Crystal	Symmetry	Method	Result
B1 Rh3 Si1 Y1	P6̄m2, No. 187	r²SCAN	B 2p electron count per atom (filled states) 2.4; DOS-weighted average of E − E_F over occupied B 2p states -4.07 eV
Bi2 Ho6 Mn1	P6̄2m, No. 189	r2SCAN+rVV10	Bi 6p electron count per atom (filled states) 3.8; DOS-weighted average of E − E_F over occupied Bi 6p states -3.24 eV
Bi1 La1 O1 Te2	P4/nmm, No. 129	r2SCAN+rVV10	La 5d electron count per atom (filled states) 1.3; mean energy of the filled lanthanum 5d states measured from the valence band edge -3.06 eV; La 4f electron count per atom (filled states) 0.2; mean energy of the filled lanthanum 4f states measured from the valence band edge -2.28 eV; Bi 6s electron count per atom (filled states) 1.9; mean energy of the filled bismuth 6s states measured from the valence band edge -10.79 eV
C₁₅H₁₆ClCuN₃O₂	P1̄, No. 2	r2SCAN+rVV10	C 2p electron count per atom (filled states) 2.7; mean energy of the filled carbon 2p states measured from the valence band edge -5.28 eV; O 2p electron count per atom (filled states) 4.6; mean energy of the filled oxygen 2p states measured from the valence band edge -4.17 eV; Cl 3p electron count per atom (filled states) 5.7; mean energy of the filled chlorine 3p states measured from the valence band edge -1.86 eV